DFT results

tetragonal Ga2GeTe4 in I-4m2 | rSCAN | density of states within about 0.2 eV of the Fermi level 0.564 states/eV per atom
monoclinic MgGa in C2/m | DFT-r2SCAN | formation energy -0.10 eV/atom; vs experimental value: MgGa (I41/a): formation enthalpy -26 kJ/mol (referred to solid Mg and solid Ga)
monoclinic RbTlCu4Cl4I2 in Pm | DFT-HSE06 | density 4.595 g/cm³ | mean distance to the nearest neighbour 2.558 Å | lattice constant a 7.515 Å | lattice constant b 5.478 Å | lattice constant c 8.839 Å | β of the conventional cell 111.1 °
Y3C2 in R-3m, at 1 GPa | mBEEF | density of states within about 0.2 eV of the Fermi level 0.268 states/eV per atom
rhombohedral Cr3MnSe8 in R-3m, (0001) in-plane biaxial strain of -4.5% | r2SCAN-L | density of states within about 0.4 eV of the Fermi level 0.486 states/eV per atom | spin polarisation near the Fermi level 66.55 % | largest spin moment on one atom 2.972 μB
trigonal CdMg5Se6 in P3m1 | DFT-PBEsol | volume 26.5 Å³/atom
hexagonal YLiO2 in P6_3/mmc | HSE06+BSE | reflectance at 589 nm 10.28 % | refractive index at 589 nm 1.944
PdPbCl6 in R-3m | DFT-HSE06 | calculated band gap 1.61 eV
monoclinic Y3CoTe in P2_1/m, +1.5% [010]/[100] shear strain | DFT-HSE06 (remark: doubtful: the cells may differ in a second way, such as a distortion that only some of them made, so their differences needn't come from the stated change) | density of states within about 0.2 eV of the Fermi level 0.385 states/eV per atom | energy relative to the unstrained cell -1.862 meV/atom | shear stress 0.050 GPa
orthorhombic PNS2Cl6 in Immm | DFT (LDA) | hole mass (harmonic mean over directions) 1.837 m_e
triclinic ordered Zn0.8Hg0.2Se0.2Te0.8 in P1 | vdW-DF-cx | calculated band gap 0.80 eV
tetragonal CeRhNiSnSb in P4/nmm | rMS-RPBEl | net magnetic moment 0.13 μB/atom